[r2SCAN on r2SCAN+rVV10 geometries] a free-standing (-111) film of 6 cation layers cut from monoclinic (P21/c) ZrO2, bare, doped with 1 Ge for Zr per 44 Å² cell, dopants in the second cation layer (remark: the same calculation in r2SCAN+rVV10 missed its lab check): segregation energy from the film's middle (negative if favorable) = -0.036 eV per Ge